Calculations on neutral antisite silver on the indium sublattice in double perovskite Cs$_{2}$AgInBr$_{6}$ (No. 225) (40-atom cell) with DFT-r2SCAN yield a mean outward shift of the defect site's first shell of neighbours of 0.095 Å and a largest shift of a host atom of 0.095 Å.